Simulation summary

formula  symmetry  theory  remark  formation energy [eV/atom]
SrCuSi3  No. 107  PBEsol  -  -0.4
Y4Ir2AgAuC2  No. 139  TPSS  doubtful: it includes the strain energy of another functional's geometry  -0.6
SnPbSi2  No. 160  PBEsol  -  0.3
ordered Cs0.5Rb0.25K0.25F  No. 10  SCAN  doubtful: it includes the strain energy of another functional's geometry  -2.9